Calculated properties

At the r²SCAN + transition-state theory with r²SCAN vibrations level, the copper vacancy on the (100)-oriented surface of C2/m-structured CuAl with both Al and Cu in the terminating layer (ideal surface cut, minimum-energy termination, setting with β = 125°) (remark: this method missed its lab check on pure metals' adatoms; this ideal face wouldn't be stable in equilibrium) shows a log10[D<sub>d</sub> (cm²/s)] along [0-10] at T = 300 °C of -10.1.
At the r²SCAN molecular dynamics level, one impact of a neutral 25 eV Ar atom on bare Si(100), with buckled dimers (p(2×2)) (incident along the normal, on a line that passes 1.79 Å from Si at the top and 0.84 Å from Si 1.4 Å below the top, slab at 0 K) (remark: not checked against measurements; one trajectory, not a mean) shows a kinetic energy of the scattered Ar of 1.07 eV, a percentage of initial kinetic energy retained by the reflected argon of 4.3 %, a polar exit angle θ<sub>f</sub> of scattered Ar, measured from the normal of 29 deg and an Ar scattering angle on reflection (0 = undeflected) of 151 deg.
According to DFT (PBEsol), randomly located tantalum vacancy defects (V_Ta) in TaN (P-6m2) (concentration 6% on the tantalum sublattice, 2.9 per 100 sites overall) has a root-mean-square displacement of atoms from their ideal lattice positions of 0.06 Å and a largest principal strain against the perfect crystal at equal volume (in any cell, uncertain by up to 2 points) of 1.0 %.
At the harmonic transition-state theory on rev-vdW-DF2 level, PH* → H* + P* on Rh(211) (remark: this method missed its lab check on barriers) shows a log₁₀ of the forward rate constant k<sub>f</sub> (s⁻¹) at 200 °C of 11.8, a log₁₀ of the forward rate constant k<sub>f</sub> (s⁻¹) at 300 °C of 12.0, a log₁₀ of the forward rate constant k<sub>f</sub> (s⁻¹) at 400 °C of 12.2 and a log10 of the reverse rate constant in s⁻¹ at 300 °C, per site at unit coverages of 6.6.
According to r²SCAN+rVV10//rev-vdW-DF2, the CHCHCHCC/NiSi(111) adsorption system (Ni/Si-terminated, precovered with 13.0 Si atoms nm⁻²) (supercell area of 1.16 nm²) (remark: the same calculation in rev-vdW-DF2 missed its lab check on clean surfaces) has a reaction energy of formation from gaseous CH<sub>4</sub> and gaseous H<sub>2</sub> of 7.39 eV and a ΔΔE_ads vs. clean surface (positive = weaker binding) of 0.77 eV.
At the RPBE on r²SCAN geometries level, C interstitial at the (112) CTB in W (Im-3m) (remark: not checked against measurements; may not be converged with the cell's size) shows a segregation energy at the lowest-energy site in the fault (negative = bound) of -1.851 eV.
At the harmonic transition-state theory on rev-vdW-DF2 level, the reaction Cu(P(CH3)3)(acac)* + H* → Cu(P(CH3)3)* + Hacac* on Cu(111) (Hacac: acetylacetone (enol), acac: acetylacetonate) (remark: this method missed its lab check on barriers; the path may rise further; only an estimate, as no saddle converged) shows a log10 of the forward rate constant in s⁻¹ at 200 °C, per site at unit coverages of 4.6, a log10 of the forward rate constant in s⁻¹ at 300 °C, per site at unit coverages of 6.2, a log10 of the forward rate constant in s⁻¹ at 400 °C, per site at unit coverages of 7.4 and a log10 of the reverse rate constant in s⁻¹ at 300 °C, per site at unit coverages of 8.1.
At the r²SCAN+rVV10 level, polar Pca2₁ HfO<sub>2</sub> containing Ba on 3.12% of cation sites together with compensating O-site vacancies on 1.56% of O sites (epitaxial constraint: polar phase (111), biaxial strain +2%, orientation of lowest energy for this phase, 1 SQS, Hf<sub>31</sub>BaO<sub>63</sub>) (remark: not checked against measurements) shows a calculated bandgap energy (counting any defect levels) of 4.52 eV.
At the optB88-vdW//rev-vdW-DF2 level, HN(CH<sub>3</sub>)<sub>2</sub> on the (110) surface of molybdenum (remark: the same calculation in rev-vdW-DF2 missed its lab check on binding energies) shows an adsorption Gibbs free energy ΔG<sub>ads</sub>(T, p) at T = 200 °C and p = 10 Pa, harmonic approximation of -0.07 eV, an adsorption Gibbs free energy ΔG<sub>ads</sub>(T, p) at T = 300 °C and p = 10 Pa, harmonic approximation of 0.18 eV and an adsorption Gibbs free energy ΔG<sub>ads</sub>(T, p) at T = 400 °C and p = 10 Pa, harmonic approximation of 0.43 eV.
According to DFT (r2SCAN), O on As's site in CuAu-I ordered InGaAs2 (P-4m2) (In and Ga in alternate (001) planes (the real alloy is mostly random), charge +1, atom: As with 2 Ga at 2.41 to 2.49 Å and 2 In at 2.64 to 2.66 Å, 4.6 Å from the defect) has an As Bader charge q (ground state) of -0.69 e and a Δq<sub>Bader</sub>(As) relative to the pristine bulk of 0.00 e.
At the DFT (r2SCAN) level, a Zn atom (bonded to 4 O; 3.41 Å from the defect) at an O vacancy holding one H (charge +1; as H on metal; the missing O was bonded to 2 In and 1 Zn; nearest metals Zn at 1.9 Å, In at 1.9 Å, In at 2.1 Å, Zn at 3.4 Å and Zn at 3.5 Å) in amorphous indium zinc oxide with an atomic In:Zn ratio of 1:1 (remark: not checked against measurements; a learned potential made the glass; without the cell's charged background, about 0.2 eV higher per unit of positive charge; with the core hole its sign may differ) shows an initial-state chemical shift of the Zn 1s binding energy from its mean in the defect-free film of 0.13 eV and an initial-state zinc 1s core-electron binding energy minus that of the same atom without the defect of 0.07 eV.
At the ωB97M-V//ωB97X-D3(BJ) level, the ionizing collision of an electron with a free SeS<sub>2</sub> molecule producing SeS + S⁺ + 2e (remark: not checked against measurements; spin-contaminated) shows a thermodynamic energy threshold E<sub>thr</sub> at 0 K of 12.67 eV.
According to DFT (r2SCAN), an O atom (bonded to 3 In; 2.94 Å from the defect) at an O vacancy holding one H (charge +1; as H on metal; the missing O was bonded to 3 In and 1 Zn; nearest metals Zn at 1.8 Å, In at 2.1 Å, In at 2.4 Å, In at 2.5 Å and Ga at 3.6 Å) in glassy InGaZnO<sub>4</sub> (remark: not checked against measurements; a learned potential made the glass; without the cell's charged background, about 0.2 eV higher per unit of positive charge; with the core hole its sign may differ) has an initial-state chemical shift of the O 1s binding energy from its mean in the defect-free film of -0.56 eV and an initial-state oxygen 1s core-electron binding energy minus that of the same atom without the defect of 0.15 eV.
At the DFT (r2SCAN) level, a free-standing 1.11 nm thick (111) film of Ir (Fm-3m) (5 atomic layers, with 7.8 Cl atoms/nm² adsorbed in an ordered layer on the top face, 300 K, current along [10-1]) (remark: not checked against measurements; the adsorbed atoms are so close that they probably repel and overlap; for the clean film: its moments are unsure) shows a fraction of the adsorbate-free film's ballistic conductance along the same lattice direction of 0.820.
At the PBE0-D3(BJ) level, the gas-phase reaction Cu(Me-amd) → CuH + CH3NC(CH3)NCH2 (Me-amd: N,N'-dimethylacetamidinate) (remark: the same calculation in ωB97M-V missed its lab check on main-group barriers; the saddle lies below the separated products) shows a ΔH‡(298 K), single step of 52.2 kJ/mol and an entropy change on activation at 298 K and 1 bar, one step of -22 J/(mol K).
At the RPBE//rev-vdW-DF2 level, CH<sub>3</sub>Cl/ScSi(010) (Sc/Si-terminated, axis convention c < a < b) (remark: the same calculation in rev-vdW-DF2 missed its lab check on binding energies; the program warned about an electronic state) shows an adsorption Gibbs free energy ΔG<sub>ads</sub>(T, p) at T = 200 °C and p = 10 Pa, harmonic approximation of 0.92 eV, an adsorption Gibbs free energy ΔG<sub>ads</sub>(T, p) at T = 300 °C and p = 10 Pa, harmonic approximation of 1.12 eV and an adsorption Gibbs free energy ΔG<sub>ads</sub>(T, p) at T = 400 °C and p = 10 Pa, harmonic approximation of 1.33 eV.
According to hybrid DFT (HSE06), a vacancy of O in HfSiO4 (I41/amd) (net spin 0 μB at charge 0 and 1 μB at charge -1) (remark: one charge is never the lowest (negative U); such energies were too low in their lab check) has a vertical photoionisation energy for electron release from charge state -1 of 2.47 eV and a vertical emission energy for radiative hole capture at charge state -1 of 4.77 eV.
According to hybrid DFT (HSE06), P replacing O (P<sub>O</sub>) in B-Ta<sub>2</sub>O<sub>5</sub> (8f Wyckoff site, 2 Ta neighbours, mean distance 1.92 Å) (remark: an unsure finite-size correction; the host's gap is unsure; not checked against measurements) has a transition level (+7/+5) above E<sub>v</sub> of 2.68 eV and a transition level (+7/+5) below E<sub>c</sub> of 2.08 eV.
According to optB88-vdW//r²SCAN+rVV10, H2 adsorbed on a full inhibitor layer of ethanol (bound by EtOH → C2H5O* + ½ H2; 6.7 per nm²) on bare TiN(100) slab (surface cell area 1.78 nm²) (remark: r2SCAN+rVV10 missed its lab check on layers' densities and losses) has a molecular ΔE<sub>ads</sub> (negative for binding) of 0.03 eV.
According to hybrid DFT (HSE06), Mg on Al's site next to a vacancy of Al in α-Al2O3 (R-3c) (charge -1, spin 1/2, about C1 symmetry, nucleus: Al with 6 O at 1.76 to 2.08 Å, 1.92 Å from the atom with the most spin) (remark: the ground state is unsure; the isotropic part lacks core polarization) has an isotropic hyperfine parameter a for ²⁷Al of -15.8 MHz and a b(²⁷Al) = (A<sub>∥</sub> − A<sub>iso</sub>)/2 of 1.33 MHz.
At the CCSD(T)//ωB97X-D3(BJ) level, gaseous HCS (name: thioformyl radical) (remark: not checked against measurements) shows a VIE of 8.23 eV, an adiabatic electron affinity of 0.88 eV and an E(neutral) − E(anion) at the anion's equilibrium geometry of 1.25 eV.
According to HSE06 on r²SCAN geometries, an O atom (of a hydroxyl; neighbours Zn at 2.07 Å (which has 5 O), Zn at 2.24 Å (4 O), In at 2.27 Å (6 O); H at 0.982 Å; 0.98 Å from the defect) at interstitial H (charge -1; as a hydroxyl; nearest metals Zn at 2.3 Å, Zn at 2.4 Å, Ga at 2.5 Å, Ga at 2.6 Å and In at 2.6 Å) in amorphous In-Ga-Zn-O (In:Ga:Zn = 3:1:1) (remark: such values missed their lab check; a learned potential made the glass; it may ionize in a larger cell; metals trap two of the electrons, and in HSE06 such forms are almost never as stable as charge +1) has a ¹⁷O quadrupolar coupling constant C_Q of -4.77 MHz and a quadrupole asymmetry parameter η of 0.89.
According to r²SCAN-D4//ωB97X-D3(BJ), the gas-phase oxidative addition of NH<sub>3</sub> to MoI<sub>4</sub> to form MoH(NH<sub>2</sub>)I<sub>4</sub> (remark: the same calculation in ωB97M-V missed its lab check on activation energies) has a ΔH‡(298 K) relative to separated reactants on the triplet surface of 160.5 kJ/mol.
At the G₀W₀@r²SCAN + r²SCAN+rVV10 relaxation energies level, Sn replacing Se (Sn<sub>Se</sub>) in As<sub>2</sub>Se<sub>3</sub> (C2/m) (Wyckoff position 4i, 3-fold coordinated by As, average bond length 2.64 Å) (remark: not converged with the cell's size; not checked against measurements) shows a transition level (0/−2) above E<sub>v</sub> of 0.61 eV.
According to ωB97M-V//ωB97X-D3(BJ), the gas-phase dissociation WCl5(PMe3) → WCl4(PMe3) + Cl (remark: not checked against measurements) has a bond dissociation energy D_0 of 2.55 eV.
At the ωB97M-V/SMD//B3LYP-D4 with no outer waters level, aqueous [WO2(HPO4)(OH)2(H2O)]²⁻ (distorted octahedral, singlet, ligand bound by 1 phosphoryl O, protonated at phosphoryl O; ligand, in any protonation state: phosphate) shows a Wiberg bond order from W to the ligand's phosphoryl O of 0.41, a WBI(W–O<sub>oxo</sub>) of 1.61, a W–OH Wiberg bond index (min) of 0.65, a greatest Wiberg bond index from W to a hydroxido ligand of 0.71 and a WBI(W–OH₂) of 0.20.
According to RPBE//rev-vdW-DF2, HCN on the (111) surface of nickel (remark: the same calculation in rev-vdW-DF2 missed its lab check) has an adsorption energy E<sub>ads</sub> (negative = bound) of -0.83 eV and a formation energy E<sub>f</sub> with respect to gaseous CH<sub>4</sub>, NH<sub>3</sub> and H<sub>2</sub> of 2.37 eV.
According to rev-vdW-DF2, the reaction AlH3(N(CH3)3)* → AlH2(N(CH3)3)* + H* on Al/Ni-terminated NiAl(110) precovered with 6.4 Cl per nm² (supercell area of 0.94 nm²) (remark: this method missed its lab check on clean surfaces' barriers; the layer rearranges into a higher form than its reference, and a lower one may exist; the search may have missed a lower arrangement of the layer) has an activation barrier relative to the adsorbed reactant of 0.27 eV, an energy of the activated complex relative to the reactant in the gas phase of -2.40 eV and a transition-state energy relative to that on the clean surface, both referenced to the gas phase of -0.55 eV.
At the r²SCAN+rVV10 level, a free-standing (210) film of 7 cation layers cut from antipolar orthorhombic (Pbca) ZrO2 (indexed on a 10.1 × 5.3 × 5.1 Å cell, bare) (remark: not checked against measurements) shows an average bond distance in metal layer 1 counting from the face with the higher vacuum energy of 2.051 Å, an average bond distance in metal layer 2 counting from the face with the higher vacuum energy of 2.152 Å, an average bond distance in metal layer 3 counting from the face with the higher vacuum energy of 2.151 Å, an average bond distance in metal layer 4 counting from the face with the higher vacuum energy of 2.150 Å, an average bond distance in metal layer 5 counting from the face with the higher vacuum energy of 2.147 Å and an average bond distance in metal layer 6 counting from the face with the higher vacuum energy of 2.146 Å.
According to rev-vdW-DF2, an adlayer of NO on Si-terminated HfSi(210) (axes b < c < a) (1.07 nm² cell) (remark: not checked against measurements; at best metastable in rev-vdW-DF2) has an integral adsorption energy per adsorbate at 7.5 nm⁻² (negative if bound) of -2.67 eV.
At the r²SCAN+rVV10 level, Si-doped o-ZrO<sub>2</sub> (Pca2₁) at 12.5% of the cation sites, with the dopants layered in successive adjacent cation planes perpendicular to a (no applied stress, Zr<sub>28</sub>Si<sub>4</sub>O<sub>64</sub> model cell, single-domain crystal, axis convention: 1 the longest axis, 3 parallel to P on the fluorite-referenced branch) shows a clamped-ion component C33 of the elastic tensor of 439 GPa.
At the r²SCAN + Landauer transport level, a symmetric Σ5 [001] tilt grain boundary on the (310) plane of CsCl-type RuAl containing Ta in place of Ru (solute concentration per unit boundary area: 3.55 nm⁻²) (remark: this method missed its lab check on pure metals' clean boundaries; may not be converged) shows a change in specific resistance relative to the clean grain boundary of 0.57 fΩ m², a RA of 2.96 fΩ m², a 1 − T̄ (T̄ = mean electron transmission probability) of 79.5 % and a Landauer conductance divided by cross-sectional area of 0.2681 ×10¹⁵ S/m².